DFT (LDA) run on ZrMoZn6 in No. 123 finished: volume per atom = 14.7 Å³ per atom
rev-vdW-DF2 run on GeO in P213 finished: volume per atom = 14.6 Å³ per atom
PET-MAD-S 1.6 (machine-learned potential) run on chalcopyrite ZnSnN2 in I-42d, -0.5% biaxial strain in the (001) plane finished: volume per atom = 13.4 Å³ per atom
DFT-r2SCAN run on BaSrCl4 in No. 166 finished: volume per atom = 30.7 Å³ per atom
DFT-PBEsol run on Zn2Ga2O5 in R3m finished: volume per atom = 10.9 Å³ per atom
DFT-PBEsol run on Pb3Zn3Se5Te in No. 156 finished: volume per atom = 30.0 Å³ per atom
DFT-PBEsol run on KNaCu2Te2 in C2/m finished: volume per atom = 25.5 Å³ per atom
DFT-PBEsol run on MgScIrPt in No. 216 finished: volume per atom = 15.8 Å³ per atom
DFT (LDA) run on GaPSe3Te in No. 1 finished: volume per atom = 25.6 Å³ per atom
r2SCAN+rVV10 run on TaTiSi in No. 63 finished: volume per atom = 15.7 Å³ per atom
PBEsol+D3 run on NaH2I in No. 11 finished: volume per atom = 21.7 Å³ per atom
PET-OMat-S (machine-learned potential) run on AuIn3As2Te2 in No. 115, at 8 GPa finished: volume per atom = 28.1 Å³ per atom